Simulation summary

Crystal, System, Theory, Remark, Harmonic wavenumber [cm⁻¹], Harmonic wavenumber after deuteration (H → D) [cm⁻¹]
α-cristobalite SiO2(101) slab bearing 4.9 single silanols (≡Si-OH) per square nanometer of surface, "band of the skeletal bend at Si bonded to C and three O (mixed with the skeletal bend at C bonded to two C and Si; skeletal bend at CH bonded to two C; one mode per cell) at the reacting site after the step O-H* + SiPh(OMe)3 → O-SiPh(OMe)2* + MeOH, A_cell = 1.6 nm²", r2SCAN+rVV10, such values missed their lab check in r2SCAN+rVV10; the product may have lower forms, 493, 449